Calculated properties

Crystal  Space group  System  Method  Remark  Result
VRuO4  #65  -  PBEsol  -  energy of formation -1.7 eV per atom
SnSi7  P3m1  -  PET-OMat-S (machine-learned potential)  -  volume 22 Å³ per atom
Ti2WSi2Ge4  #5  [010] axis strained uniaxially by +2.4%  MACE-MPA-0 (machine-learned potential)  -  volume 15 Å³ per atom
InAlN2  R3m  at 8 GPa  PBEsol  -  volume 12 Å³ per atom
Ga4Te2SeS  P3m1  -  PBE+D3(BJ)  doubtful: the gap is so narrow that the bands may be inverted  mean electron mass 0.11 electron masses
WMoSe4  -  sheet  r²SCAN  -  electron affinity 3.9 eV
ordered BaZr0.5Hf0.5O3  #123  initial space group P4mm  MACE-MPA-0 (machine-learned potential)  -  energy relative to the P4/mmm structure -0.26 meV/atom
BaPd2Sb2  P4/mmm  +1% biaxial strain in the (001) plane  PBEsol  -  strain normal to the (001) plane -0.813 %
tungsten disulphide  -  free-standing 2D crystal, in-plane strain: +1.6%, biaxial  WC  -  energy relative to the unstrained cell 8.015 meV/atom; mean in-plane stress, positive in tension 2.700 N/m
Y2GaAlN4  Cmmm  -  LDA  -  volume 12 Å³ per atom
NaAg3O2  R-3m  at 7.5 GPa  HSE06  -  calculated band gap 2.6 eV
Cs2AgInCl6 double perovskite  Fm-3m  +2% uniaxial strain along [111], other dimensions held  HSE06@PBE  -  calculated smallest direct gap 2.284 eV
ordered Si0.5Sn0.5  #186  -  revTPSS  doubtful: it includes the strain energy of another functional's geometry  energy relative to the P-3m1 structure -74.72 meV/atom
La3ScO6  P3m1  -  r²SCAN  doubtful  hole mass (harmonic mean over directions) 4.307 m_e
ordered Y3Sc0.5Ga0.5N4  #12  [001] axis strained uniaxially by +0.5%  PBE  -  longest distance from Y to its first shell of neighbours 2.477 Å; mean transverse strain -0.109 %
ordered Ga1.5Al0.5O3  #8  [010] axis strained uniaxially by +0.8%  GFN1-xTB (tight binding)  -  energy relative to the unstrained cell 0.381 meV/atom; uniaxial stress, positive in tension 1.368 GPa